{"formula": "B3P2As", "sg": "Imm2", "xc": "PBEsol+D3(BJ)", "remark": "doubtful", "conduction-band effective mass [mₑ]": 0.30}
{"formula": "monoclinic ordered Ge1.5Si1.5N4", "sg": "Cc", "case": "under biaxial strain of -1.2% in the (001) plane", "xc": "DFT-PBE", "conduction-band effective mass [mₑ]": 0.40}